{"compound": "6H-ZnS", "space_group": "P63mc", "system": "neutral Zn vacancy (site 1 of 3), 36-atom cell, Zn-rich", "method": "SevenNet-l3i5 (machine-learned potential)", "ΔEf [eV]": 3.87}
{"compound": "CoAg₂Al₂", "space_group": "R3m", "system": "copper on the cobalt site, 1 in every 7 substituted", "method": "GGA-PBEsol", "D(E) averaged from about 0.4 eV below to about 0.4 eV above EF [states/eV per atom]": 0.567, "near-EF spin polarization [%]": -23.20, "total magnetic moment per cell [Bohr magnetons]": 5.462, "maximum site-projected spin moment [Bohr magnetons]": 0.972}
{"compound": "Ba2GaAsO", "space_group": "P-1", "system": "neutral Ga vacancy, 30-atom cell", "method": "GGA-PBEsol", "theoretical energy of the lowest unoccupied state relative to the highest occupied state [eV]": 0.000}
{"compound": "MgTaPt2", "space_group": "P4/mmm", "method": "r2SCAN+SOC", "remark": "doubtful: it includes the strain energy of another functional's geometry", "heat of formation [eV/atom]": -0.77}